## amorphous SiO2 with 4.1 OH/nm², band of the Si-O stretch of OH bonded to Si (mixed with the motion of the slab's own bonds; bend of OH bonded to Si; one mode per cell) at the reacting site after the step O-H* + SiHCl3 → O-SiHCl2* + HCl, 1.5 nm² cell
rev-vdW-DF2 results
remark: not checked against measurements; one small patch, and a learned potential made the glass; the product may have lower forms; less sure, as it couples to atoms that were held
IR intensity per cell with the field normal to the surface: 1.7 km/mol